Simulation summary

compound & system & theory & remark & Si 2p binding energy shift with respect to the same atom without the defect [eV] \\
\hline
SiO$_2$ on (11$\bar{2}$0)-oriented SiC (4H polytype) & Si atom (bonded to 3 O at 1.59 to 1.63 Å and 1 Si at 2.39 Å; 1.1 Å from the defect's centre; 4.2 Å into the amorphous SiO2 from the interface) at an O vacancy (charge 0; 3.1 Å into the amorphous SiO2 from the interface) in a stack & HSE06 ΔSCF & atoms' shifts narrowly missed their lab check; one small model of the interface; the frozen core made Si's shifts 12% too large in test molecules & -0.65 \\